Relaxed structures from a DFT study of the aqueous oxidation of the Si-Si bond of Si(OH)-Si at a corner of a ten-atom cage cut from silicon and capped with H, as on a (111) face (a cluster model of silicon) by ClO⁻; 3 further explicit waters

They can include metastable forms and fragments. Learned potentials proposed many of the starting structures.

The reactants' complex (1 Cl, 22 H, 5 O and 10 Si atoms, charge -1, singlet), relaxed in B3LYP-D4 in a continuum of water:
38
pbc="F F F"
O 1.74 1.961 0.042
Si 0.944 0.506 0.193
Si 0.235 0.127 2.407
Si -0.827 -1.959 2.596
Si 0.672 -3.65 1.969
Si 1.376 -3.302 -0.242
Si -0.497 -3.362 -1.655
Si -2.002 -1.667 -1.047
Si -2.69 -2.008 1.17
Si -0.925 0.411 -1.236
Si 2.429 -1.21 -0.414
O 0.195 3.991 -0.04
Cl 1.023 5.377 0.496
O 0.067 4.057 -2.699
O -1.989 3.612 1.457
O 2.437 2.536 -2.655
H 1.144 2.799 0.052
H -0.713 1.196 2.835
H 1.405 0.178 3.329
H -1.267 -2.174 4.006
H 1.849 -3.647 2.883
H 0.011 -4.98 2.081
H 2.337 -4.374 -0.637
H -0.07 -3.174 -3.07
H -1.16 -4.692 -1.551
H -3.189 -1.706 -1.95
H -3.38 -3.323 1.287
H -3.658 -0.948 1.569
H -1.884 1.502 -0.907
H -0.488 0.608 -2.647
H 3.627 -1.183 0.473
H 2.898 -1.001 -1.813
H -0.708 3.537 -2.96
H 0.054 4.057 -1.698
H -1.165 3.748 0.911
H -1.802 2.822 1.985
H 2.351 2.274 -1.716
H 1.62 3.062 -2.804

The products' complex (1 Cl, 22 H, 5 O and 10 Si atoms, charge -1, singlet), relaxed in B3LYP-D4 in a continuum of water:
38
pbc="F F F"
O 0.313 -1.169 2.53
Si -0.159 -0.306 1.208
Si -2.486 -0.608 0.983
Si -3.407 0.666 -0.765
Si -2.671 2.891 -0.644
Si -0.326 2.959 -0.697
Si 0.495 1.91 -2.638
Si -0.465 -0.188 -3.101
Si -2.799 -0.139 -2.883
Si 0.387 -1.728 -1.552
Si 0.45 1.96 1.282
O 0.634 -0.9 -0.129
Cl 4.446 -2.597 2.176
O 2.623 -0.555 3.652
O 3.511 -0.418 0.063
O 1.477 -3.714 1.795
H 1.172 -0.922 2.989
H -3.111 -0.161 2.259
H -2.809 -2.05 0.792
H -4.894 0.625 -0.643
H -3.153 3.532 0.611
H -3.238 3.651 -1.794
H 0.121 4.382 -0.738
H 1.973 1.757 -2.534
H 0.218 2.817 -3.788
H -0.096 -0.606 -4.484
H -3.335 -1.513 -3.093
H -3.398 0.75 -3.918
H 1.697 -2.283 -1.968
H -0.557 -2.849 -1.302
H 1.925 2.106 1.405
H -0.19 2.637 2.444
H 3.26 -1.201 3.257
H 2.644 -0.73 4.606
H 3.82 -1.105 0.694
H 2.55 -0.562 0.003
H 2.411 -3.423 1.879
H 0.969 -2.916 2.04

An intermediate (1 Cl, 22 H, 5 O and 10 Si atoms, charge -1, singlet), relaxed in B3LYP-D4 in a continuum of water:
38
pbc="F F F"
O -1.83 -0.703 1.747
Si -0.7 -0.114 0.634
Si -0.727 2.232 0.907
Si 1.179 3.329 0.099
Si 3.077 2.387 1.107
Si 3.217 0.102 0.59
Si 3.131 -0.203 -1.729
Si 1.031 0.567 -2.441
Si 1.197 2.895 -2.2
Si -1.02 -0.643 -1.652
Si 1.33 -0.996 1.438
O -2.593 -1.626 -1.132
Cl -3.496 -2.323 -2.433
O -1.838 -4.009 0.202
O -1.658 -3.166 2.893
O -4.311 -0.579 0.677
H -2.783 -0.587 1.501
H -0.887 2.491 2.369
H -1.938 2.795 0.24
H 1.111 4.786 0.42
H 4.303 3.084 0.623
H 3.019 2.573 2.585
H 4.449 -0.475 1.206
H 3.3 -1.661 -2.007
H 4.282 0.49 -2.38
H 1.025 0.334 -3.928
H 0.026 3.592 -2.81
H 2.418 3.48 -2.83
H -1.84 0.233 -2.538
H -0.468 -1.873 -2.292
H 1.293 -0.89 2.926
H 1.408 -2.449 1.111
H -1.744 -3.794 1.155
H -2.091 -3.158 -0.216
H -1.692 -2.236 2.559
H -0.777 -3.259 3.285
H -4.594 0.31 0.413
H -3.809 -0.934 -0.099
